DFT results

1. originally adsorbate-free Si(100) with buckled dimer rows in p(2×2) order, with 5.1 Br nm⁻² added by adsorption, A = 1.18 nm² per surface cell: r²SCAN+rVV10 mean net atomic charge (Bader) of added Br with 1 Si neighbours -0.68 e, average Br–Si bond length of added Br bonded to 1 Si 2.227 angstrom
2. surface step SiH4* + F* ⟶ SiH3* + HF* on RuSi(110) with the CsCl structure and mixed Ru/Si termination: rev-vdW-DF2 (remark: this method missed its lab check) activation barrier with respect to the separately adsorbed reactants 1.25 eV
3. Zn_W defect in a free-standing 2H-WS2 monolayer: rev-vdW-DF2 (remark: a lower bound, as the guest's own compounds aren't counted; not checked against measurements) E_f(q = 0), W-rich, μ_Zn = μ(hcp Zn) 5.09 eV, E_f(q = 0), S-rich, μ_Zn = μ(hcp Zn) 2.60 eV
4. the aqueous cleavage of the Si-Cl bond of SiCl2(OH)-Cl by OH⁻, 3 further explicit waters, etchant at 1 mol/L, associative path: ωB97M-V/SMD//B3LYP-D4 (remark: this method missed its lab check) gas-phase electronic contribution to the activation free energy at 25 °C 198.8 kJ mol⁻¹, continuum solvation correction ΔΔG_solv to the free-energy barrier at 25 °C -134.0 kJ mol⁻¹, ZPE contribution to ΔG‡ at 25 °C -0.9 kJ mol⁻¹, thermal enthalpy contribution to the Gibbs free energy of activation at 25 °C -3.3 kJ mol⁻¹, entropic contribution (−TΔS‡) to the Gibbs free energy of activation at 25 °C 8.1 kJ mol⁻¹
5. elementary step cyclo-C5* → CCCCC* on the Rh(211) surface, ring-C5: a ring of bare carbon atoms: RPBE//rev-vdW-DF2 (remark: not checked against measurements; the surface itself rearranges) surface reaction energy ΔE, each adsorbate in its own cell -1.20 eV
6. dissociation step *CCHCC → *CHC + *C2 on the (110) facet of Mo: r²SCAN+rVV10//rev-vdW-DF2 (remark: the same calculation in rev-vdW-DF2 missed its lab check) energy barrier for the surface reaction from the adsorbed initial state 0.23 eV
7. α-cristobalite SiO2 cut along the (101) plane and hydroxylated to 4.9 Q³ Si–OH groups per nm², etch step (*O)SiF3 + CH3F(g) → *OCH3 + SiF4(g) (CH3F breaking the last Si-O back bond; once the site has reacted with 2 HF), 1.63 nm² slab model: RPBE//r²SCAN+rVV10 (remark: r2SCAN+rVV10 missed its lab check on barriers; a higher saddle may lie on the way; the saddle covers only a later part of the step; the saddle covers only part of the step) reverse barrier from the adsorbed products 3.35 eV
8. TiSi2 (space group Fddd), He trapped at a vacancy of Si: PBEsol on rescaled r²SCAN geometries (remark: not checked against measurements) log10 of the vacancy concentration per host atom required to trap 50% of the He at 100 °C -35.8, log10 of the vacancy concentration per host atom required to trap 50% of the He at 400 °C -20.0, log10 of the vacancy concentration per host atom required to trap 50% of the He at 800 °C -12.6